crystal & space group & system & theory & remark & result \\
\hline
TaN & P-62m & Cu on N's site, rich limits set by the pure elements or spontaneous vacancies, ignoring other compounds & r2SCAN & not checked against measurements; may not be converged with the cell's size & solution energy of Cu under Ta-rich conditions, relative to bulk Cu 4.77 eV; solution energy of Cu under N-rich conditions, relative to bulk Cu 7.47 eV \\
cubic WN & Pm-3m & Ca substituting for W (Ca_W), rich limits from the elemental reference phases or the onset of spontaneous vacancy formation, neglecting secondary compound phases & optB86b-vdW on r2SCAN geometries & not checked against measurements & solution energy of Ca under W-rich conditions, relative to bulk Ca 2.39 eV; solution energy of Ca under N-rich conditions, relative to bulk Ca 1.31 eV \\
orthorhombic Mo₂C & Pbcn & Re substituting for Mo (Re_Mo), rich limits from the elemental reference phases or the onset of spontaneous vacancy formation, neglecting secondary compound phases & optB86b-vdW on r2SCAN geometries & not checked against measurements & solution energy of Re under Mo-rich conditions, relative to bulk Re 0.55 eV; solution energy of Re under C-rich conditions, relative to bulk Re 0.27 eV \\
tetragonal AlTiN₂ & I4₁/amd & Bi substituting for N (Bi_N), atomically ordered alloy & RPBE on r2SCAN geometries & not checked against measurements & solution energy of Bi relative to bulk Bi and N₂ 13.25 eV \\
Ti2AlC & P63/mmc & Ar trapped at a vacancy of Al, Ar next to 6 Ti and 6 Al, including the vacancy's formation, Ar taken from Ar gas, removed Al referred to the pure element & r2SCAN & not checked against measurements & solution energy without ZPE correction 5.18 eV; ZPE-corrected solution energy 5.22 eV \\
an extra Zr atom in hydrogenated amorphous silicon nitride (SiN:H) with 20% H & - & charge +3, Fermi level at mid-gap, mean over cells' lowest sites & PBEsol on r2SCAN geometries & not checked against measurements; the glass is a bond-switching model & E_sol vs. bulk Zr 2.25 eV; insertion energy relative to an isolated Zr atom -4.54 eV \\
an extra Ag atom in amorphous SiOₓ with x = 1.5 & - & charge +1, Fermi level at mid-gap, mean over cells' lowest sites & PBEsol on r2SCAN geometries & not checked against measurements; the glass is a bond-switching model & E_sol vs. bulk Ag 2.65 eV; insertion energy relative to an isolated Ag atom -0.43 eV \\
hexagonal TiB₂ & P6/mmm & In in an interstitial position (Inᵢ) & PBEsol on r2SCAN geometries & not checked against measurements; may not be converged with the cell's size; it pushes an atom of B off its site & E_sol(In) vs. bulk In 13.35 eV \\